HgFeC4N4S4 (I-4), B substituting for C, 25% B; BLYP+U; net spin magnetisation per cell: 5 μB; highest spin magnetic moment among all atomic sites: 4.064 μB
IrSr<sub>3</sub>O<sub>6</sub> (R-3, rhombohedral), substitutional sulfur impurity at the oxygen site (site 1 of 2), 1 in 24; DFT (PBEsol) (remark: not the ground state); net spin magnetisation per cell: 12 μB; highest spin magnetic moment among all atomic sites: 1.302 μB
CaGe<sub>2</sub>O<sub>5</sub> (P-1, triclinic), substitutional boron impurity at the germanium site (site 1 of 3), 1 in 8; Hartree-Fock; net spin magnetisation per cell: 1 μB; highest spin magnetic moment among all atomic sites: 0.879 μB
Tl<sub>2</sub>MgCl<sub>4</sub> (C2/m, monoclinic), substitutional oxygen impurity at the chlorine site (2-fold site), 5% O; DFT (PBEsol); net spin magnetisation per cell: 1 μB; highest spin magnetic moment among all atomic sites: 0.248 μB
wurtz-stannite CdAg<sub>2</sub>SiS<sub>4</sub>, substitutional niobium impurity at the silver site, 1 in 8; r2SCAN meta-GGA; net spin magnetisation per cell: 3.926 μB; highest spin magnetic moment among all atomic sites: 2.011 μB
ZrLa<sub>2</sub>SrO<sub>6</sub> (R3, rhombohedral), substitutional vanadium impurity at the zirconium site, 1 in 4; DFT (PBEsol); net spin magnetisation per cell: 1 μB; highest spin magnetic moment among all atomic sites: 0.771 μB
HfZr2SnSe8 (P-3m1), Nb substituting for Hf, 1 in 4; rVV10 (remark: doubtful); net spin magnetisation per cell: 1 μB
RuYKH<sub>6</sub> (F-43m, cubic), substitutional barium impurity at the potassium site, 1 in 8; r2SCAN meta-GGA (remark: doubtful: the moment doesn't fit the electron count, so bands are partly filled on this k-mesh); net spin magnetisation per cell: 0.778 μB; highest spin magnetic moment among all atomic sites: 0.037 μB
PbCa<sub>2</sub>I<sub>6</sub> (P-31m, trigonal), neutral vacant iodine site, 27-atom cell; r2SCAN+D3(BJ); net spin magnetisation per cell: 1 μB; highest spin magnetic moment among all atomic sites: 0.348 μB
BiAuSr<sub>2</sub>O<sub>6</sub> (C2/m, monoclinic), neutral bismuth self-interstitial, 50-atom cell; r2SCAN+D3(BJ)-ATM; net spin magnetisation per cell: 1 μB; highest spin magnetic moment among all atomic sites: 0.158 μB
SnCrO<sub>2</sub> (R-3m, rhombohedral), substitutional nitrogen impurity at the oxygen site, 1 in 14; r2SCAN+rVV10 (remark: doubtful); net spin magnetisation per cell: 20.82 μB
scheelite-type MoCaO<sub>4</sub>, substitutional iron impurity at the calcium site, 1 in 4; TM; net spin magnetisation per cell: 4 μB; highest spin magnetic moment among all atomic sites: 3.638 μB
AgCd2GaS2Se2 (Cm), Bi substituting for Se (next to 3 Cd and 1 Ga), 1 in 8; r2SCAN meta-GGA (remark: doubtful: the moment doesn't fit the electron count, so bands are partly filled on this k-mesh); net spin magnetisation per cell: 0.777 μB; highest spin magnetic moment among all atomic sites: 0.207 μB
CdCN<sub>2</sub> (R-3m, rhombohedral), substitutional nickel impurity at the cadmium site, 1 in 8; DFT (PBEsol); net spin magnetisation per cell: 2 μB; highest spin magnetic moment among all atomic sites: 1.456 μB
RuAg<sub>2</sub>Br<sub>6</sub>, neutral vacant ruthenium site in a sheet, 36-atom cell; DFT (PBEsol) (remark: doubtful: the moment doesn't fit the electron count, so bands are partly filled on this k-mesh); net spin magnetisation per cell: 1.833 μB; highest spin magnetic moment among all atomic sites: 0.649 μB
Y5Ru2O12 (C2/m), Fe substituting for Ru, 1 in 4; mBEEF; net spin magnetisation per cell: 12 μB; highest spin magnetic moment among all atomic sites: 3.370 μB
AlGaO<sub>3</sub> (Cm, monoclinic), neutral vacant aluminum site (site 3 of 3), 30-atom cell; r2SCAN+D4; net spin magnetisation per cell: 3 μB; highest spin magnetic moment among all atomic sites: 0.610 μB
Zr2TiSe6 (P-3m1), V substituting for Zr, 1 in 8; HSE06+D3(BJ); net spin magnetisation per cell: 1 μB; highest spin magnetic moment among all atomic sites: 1.664 μB
SiGe (P-6m2, hexagonal), substitutional arsenic impurity at the germanium site (site 1 of 3), 1 in 24; B3PW91 (remark: doubtful); net spin magnetisation per cell: 0.500 μB; highest spin magnetic moment among all atomic sites: 0.010 μB
Sn<sub>2</sub>AgScSe<sub>4</sub> (P2/m, monoclinic), substitutional cobalt impurity at the silver site, 1 in 4; DFT (PBEsol); net spin magnetisation per cell: 2 μB; highest spin magnetic moment among all atomic sites: 1.676 μB
MgLi<sub>2</sub>GeTe<sub>4</sub> (I-4, tetragonal), substitutional bromine impurity at the tellurium site, 1 in 16; r2SCAN meta-GGA; net spin magnetisation per cell: 1 μB; highest spin magnetic moment among all atomic sites: 0.253 μB
Ni2Mo3O8 (P63mc), H substituting for O (next to 2 Mo and 2 Ni), 1 in 16; PBEsol+SOC; net spin magnetisation per cell: 6.987 μB
Ni<sub>2</sub>Co<sub>5</sub>Mn<sub>3</sub> (P4/mmm, tetragonal), substitutional iridium impurity at the cobalt site (site 3 of 3), 20% Ir; HSE03 (remark: not the ground state; doubtful); net spin magnetisation per cell: 19.92 μB; highest spin magnetic moment among all atomic sites: 3.841 μB
Sr3V2O8 (R-3m), Al substituting for V, 12.5% Al; HSE06 hybrid DFT; net spin magnetisation per cell: 2 μB
FeLiC<sub>2</sub>O<sub>6</sub> (R-3, rhombohedral), substitutional fluorine impurity at the oxygen site, 1 in 24; DFT (PBEsol) (remark: not the ground state); net spin magnetisation per cell: 19 μB; highest spin magnetic moment among all atomic sites: 3.906 μB
zinc blende AlN, substitutional cobalt impurity at the aluminum site, 3.7% Co; DFT (PBEsol); net spin magnetisation per cell: 4 μB; highest spin magnetic moment among all atomic sites: 2.616 μB
W<sub>2</sub>La<sub>2</sub>O<sub>9</sub> (P-1, triclinic), substitutional barium impurity at the tungsten site (5-fold site), 1 in 4; DFT-LDA (remark: doubtful: the moment doesn't fit the electron count, so bands are partly filled on this k-mesh); net spin magnetisation per cell: 2.76 μB; highest spin magnetic moment among all atomic sites: 0.576 μB
BiNiF6 (R-3), As substituting for Bi, 1 in 4; DFT (PBEsol) (remark: doubtful); net spin magnetisation per cell: 5.705 μB
cassiterite (SnO<sub>2</sub>), substitutional arsenic impurity at the oxygen site, 6.25% As; r2SCAN meta-GGA; net spin magnetisation per cell: 1 μB; highest spin magnetic moment among all atomic sites: 0.446 μB
OsRb<sub>2</sub>F<sub>2</sub>Br<sub>4</sub> (C2/m, monoclinic), substitutional tantalum impurity at the osmium site, 1 in 4; r2SCAN+D3(BJ)-ATM; net spin magnetisation per cell: 6.991 μB; highest spin magnetic moment among all atomic sites: 1.146 μB
scheelite-type WBaO<sub>4</sub> (I4<sub>1</sub>/a, tetragonal), substitutional silver impurity at the tungsten site, 1 in 8; DFT (PBEsol); net spin magnetisation per cell: 3 μB; highest spin magnetic moment among all atomic sites: 0.540 μB
AgCrP2S6 (P2/c), Hg substituting for Ag, 1 in 4; r2SCAN meta-GGA (remark: not the ground state); net spin magnetisation per cell: 11 μB; highest spin magnetic moment among all atomic sites: 2.745 μB